First-principles data

We ran transition-state theory on r2SCAN+rVV10 on the reaction O-SiMe2(NMe2)* + NH2 → O-SiMe2(NMeCH2)* + NH3 (hydrogen abstraction by a radical; following O-H* + SiMe2(NMe2)2 → O-SiMe2(NMe2)* + HNMe2; the grafted Si is bonded to one O of the surface) on hydroxylated α-cristobalite SiO2(101) with 4.9 single silanols per nm² (cell cross-section 1.63 nm² parallel to the surface) (remark: not checked against measurements; depends on whether the radical takes a hydrogen bond) and found that its log rate (base 10, s⁻¹ per free site) with the gas at 1 Torr as the initial state, at 100 °C is 3.9, its log rate (base 10, s⁻¹ per free site) with the gas at 1 Torr as the initial state, at 200 °C is 3.8, its log rate (base 10, s⁻¹ per free site) with the gas at 1 Torr as the initial state, at 300 °C is 3.7 and its log rate (base 10, s⁻¹ per free site) with the gas at 1 Torr as the initial state, at 400 °C is 3.7.